Simulation summary

Within WC, the (112̄0) ScAlN₂ surface in R3̄m (9.1 Å film) is found to have a calculated energy gap of 0.82 eV.

A sheet of GaSe in P-6m2 (2 layers) was studied in HSE06@PBE, where its E_vac − E_CBM equals 3.62 eV. In experiments on GaSe (phase not stated), the electron affinity is 3.35 eV.

the (001) Hf₂TiN₃ surface in Immm (4.7 Å film) was studied in PBE, where its average nearest-neighbor distance equals 2.165 angstrom, its film thickness measured between the outermost atomic centers equals 3.015 angstrom and its shortest interatomic distance equals 2.146 angstrom.

Within MS2, the (112̄0) ZrTaCN surface in R3m (8.0 Å film) is found to have a work function φ of 3.34 eV.

β-Ge₃N₄ was studied in PBEsol, where its formation energy per atom equals -0.16 eV per atom. When Ge3N4 (phase not stated) is measured, the formation enthalpy is -0.0935 eV/atom (298 K).

the (100) Ga₅P₂As₃ surface in Imm2 (7.9 Å film) was studied in r2SCAN, where its ionization potential equals 5.36 eV.

Within PBE, the (112̄0) InAl₂Sb₃ surface in P3m1 (9.0 Å film) is found to have a γ_surf of 0.44 J m⁻².

A nanosheet of Zn₂PI in R3m (4 layers) was studied in revPBE+D3(BJ), where its calculated energy gap equals 1.03 eV.